| Formula | Symmetry | Method | Remark | Enthalpy of mixing ΔH$_{mix}$ from the Pm$\bar{3}$m end members Hf$_3$ZrO and Ti$_3$ZrO [meV/atom] |
|---|---|---|---|---|
| HfTi$_2$ZrO | P4/mmm | LAK | doubtful: it includes the strain energy of another functional's geometry | 14.83 |